{"compound": "ScAl7N8", "space_group": "Cm", "system": "O on N's site, an ordered alloy, on the 2a site with 3 Al + 1 Sc neighbours at a mean 1.92 Å", "method": "DD-RSH-CAM", "distance between O and its nearest neighbor Al in the +1 charge state [Å]": 1.92, "off-center distance of the O dopant, charge state +1 [Å]": 0.05, "distance between O and its nearest neighbor Al in the 0 charge state [Å]": 1.83, "off-center distance of the O dopant, charge state 0 [Å]": 0.22, "distance between O and its nearest neighbor Al in the -1 charge state [Å]": 1.74, "off-center distance of the O dopant, charge state -1 [Å]": 0.96}